A Si atom (bonded to 2 O at 1.61 to 1.82 Å and 2 N at 1.71 to 1.73 Å; 2.4 Å from the defect's centre; 1.6 Å into the amorphous SiO2 from the interface at the Si face (0001) of 4H-SiC) at an O vacancy (charge +2; 3.0 Å into the amorphous SiO2 from the interface at the Si face (0001) of 4H-SiC) in a stack of 4H-SiC substrate with its polar faces covered by nitrided SiO₂ was studied in PBEsol ΔSCF on HSE06 geometries (remark: atoms' shifts narrowly missed their lab check; one small model of the interface; the frozen core made Si's shifts 12% too large in test molecules; includes this model's interface dipole), where its core-level Si 2p binding-energy shift (relative to the mean line inside the 4H-SiC without the defect) equals 3.46 eV, its initial-state part of the Si 2p shift (relative to the mean line inside the 4H-SiC without the defect) equals 2.74 eV and its final-state (screening) part of the Si 2p shift (relative to the mean line inside the 4H-SiC without the defect) equals 0.72 eV.

A Si atom (bonded to 3 O at 1.62 to 1.63 Å and 1 Si at 2.55 Å; 1.3 Å from the defect's centre; 5.3 Å into the amorphous SiO2 from the interface) at an O vacancy (charge 0; 5.5 Å into the amorphous SiO2 from the interface) in a stack of SiO₂ on (110) silicon was studied in HSE06 ΔSCF (remark: atoms' shifts narrowly missed their lab check; one small model of the interface; the frozen core made Si's shifts 12% too large in test molecules; includes this model's interface dipole), where its core-level Si 2p binding-energy shift (relative to the mean line inside the Si without the defect) equals 3.50 eV.

Substitutional Ga (Ga_Si) in silicon-I (charge -1, atom: Si with 3 Si at 2.34 to 2.35 Å and 1 Ga at 2.38 Å, 2.4 Å from the defect) was studied in r2SCAN ΔSCF (remark: such values missed their lab check; one k-point can split like atoms by about 0.3 eV; the frozen core may make Si's shifts 10 to 20% too large), where its core-level Si 2p binding-energy shift (relative to the perfect crystal) equals -0.72 eV, its initial-state part of the Si 2p shift (relative to the perfect crystal) equals -0.69 eV and its final-state (screening) part of the Si 2p shift (relative to the perfect crystal) equals -0.03 eV.